| Crystal | Functional | ρ_calc [g/cm3] | Mean nearest-neighbor separation [Å] | a [Å] | b-axis lattice constant [Å] | Lattice parameter c [Å] | Shortest distance between titanium and a neighbouring atom [Å] | expt. |
|---|---|---|---|---|---|---|---|---|
| orthorhombic perovskite TiMgO3 | r2SCAN | 4.056 | 1.971 | 5.271 | 7.407 | 5.040 | 1.945 | TiMgO3 (R-3): density = 3.91 g/cm³ (single crystal, synthetic crystals, specific gravity) |